[harmonic transition-state theory on rev-vdW-DF2] reaction Rh(EtCp)(chd)* → Rh(chd)* + (EtCp)* on Rh(211) precovered with 7.9 O per nm², 1.78 nm² cell, chd: 1,3-cyclohexadiene (remark: this method missed its lab check on clean surfaces' barriers; the layer rearranges into a higher form than its reference, and a lower one may exist; an adsorbate's ring lies on the surface, and has nearly left its metal; a lower path may have been missed; may be too fast, as any rise to the separated fragments isn't counted): log10 of the forward rate constant in s⁻¹ (200 °C) = 7.0, log10 of the forward rate constant in s⁻¹ (300 °C) = 8.1, log10 of the forward rate constant in s⁻¹ (400 °C) = 8.9